According to rev-vdW-DF2, hexagonal MoS4Ta (No. 187) has a density of 6.028 g/cm³, an average distance from each atom to its closest neighbor of 2.443 Å, an a-axis lattice constant of 3.245 Å, a c of 12.24 Å and a mean distance d_avg of the 6 nearest atoms from the Ta site of 2.459 Å. According to PBE+D3(BJ), monoclinic MoReSe4 (No. 11) has a density of 8.294 g/cm³, an average distance from each atom to its closest neighbor of 2.514 Å, an a-axis lattice constant of 5.890 Å, a b of 3.259 Å, a c of 12.54 Å and a β (conventional cell) of 95.99 °. According to GGA-PBEsol, Co2PtRuSi4 (Pm) has a density of 8.629 g/cm³, an average distance from each atom to its closest neighbor of 2.303 Å, an a-axis lattice constant of 5.419 Å, a b of 3.059 Å, a c of 6.111 Å and a β (conventional cell) of 90.29 °. According to r²SCAN, rhombohedral CGe3NbSi3 (No. 160) has a density of 4.605 g/cm³, an average distance from each atom to its closest neighbor of 2.117 Å, an a-axis lattice constant of 7.112 Å, a c of 10.05 Å and a mean distance d_avg of the 4 nearest atoms from the Nb site of 2.429 Å. According to PBE+D3(BJ), monoclinic Cl8LaTa (No. 3) has a density of 3.436 g/cm³, an average distance from each atom to its closest neighbor of 2.427 Å, an a-axis lattice constant of 5.958 Å, a b of 7.706 Å, a c of 6.366 Å and a β (conventional cell) of 93.75 °. At the PBE+D3(BJ) level, orthorhombic B5InP6 (No. 38) shows a density of 2.915 g/cm³, an average distance from each atom to its closest neighbor of 1.898 Å, an a-axis lattice constant of 6.838 Å, a b of 3.297 Å, a c of 17.92 Å and a mean distance d_avg of the 3 nearest atoms from the In site of 2.281 Å. At the LDA level, monoclinic IrRu2 (No. 15) shows a density of 16.38 g/cm³, an average distance from each atom to its closest neighbor of 2.630 Å, an a-axis lattice constant of 8.065 Å, a b of 4.658 Å, a c of 5.037 Å and a β (conventional cell) of 122.3 °. According to GGA-PBEsol, orthorhombic CuO5Zn4 (No. 44) has a density of 5.731 g/cm³, an average distance from each atom to its closest neighbor of 1.957 Å, an a-axis lattice constant of 3.213 Å, a b of 16.07 Å, a c of 4.546 Å and a mean distance d_avg of the 4 nearest atoms from the Cu site of 1.964 Å.